{"compound": "HfZr2TaSe8", "space_group": "C2/m", "system": "P substituting for Se (site 4 of 4), 1 in 16", "method": "LDA", "electronic density of states near the Fermi level (within about 0.4 eV) [states/eV per atom]": 0.342}
{"compound": "Ti5MoMn6", "system": "(001)-cut slab, thickness ≈ 12 Å, indexed as {110} in the underlying cubic cell", "method": "PBEsol", "net magnetic moment μ [μB per atom]": 0.3}
{"compound": "Hf2Sb", "space_group": "I4/mmm", "system": "Bi incorporated on the Sb sublattice (BiSb), on 1 of 16 sublattice sites", "method": "r²SCAN", "substitution energy [eV]": 0.9}
{"compound": "Sc10As3Se3", "space_group": "P-62m", "system": "neutral As-on-Sc antisite (5-fold site), 32-atom cell, from the pure elements", "method": "r²SCAN", "E_f [eV]": -0.3}